Computed values

ferroelectric o-phase (Pca21) Hf$_{0.5}$Zr$_{0.5}$O$_2$ (001) layer between two grounded Ti-terminated TiN (111) contacts, 8 cation planes thick, ordered alloy, rock-salt TiN strained to fit the film, abrupt single-domain model, polarization counted from cubic fluorite, polarized from bottom to top, with one added O atom between cation planes 2 and 3 from the bottom, one per 79 Å², neutral cell; r2SCAN+rVV10 (remark: not checked against measurements; the film became distorted at an interface); closest O–Zr separation for the added O after ionic relaxation: 2.06 Å; distance from the added O to the nearest O (after relaxation): 2.26 Å; closest O–Hf separation for the added O after ionic relaxation: 2.11 Å